Calculated properties

Crystal & Space group & System & Functional & Result \\
\hline
ZnAl2SnN4 & P-42m & - & DFT-r2SCAN & compression modulus 183 GPa \\
Y3Ni2B6 & Immm & spin-orbit: if heavy & anisotropic Eliashberg theory in r2SCAN & anisotropic Eliashberg Tc (r2SCAN, with any spin-orbit correction) 0.8 K \\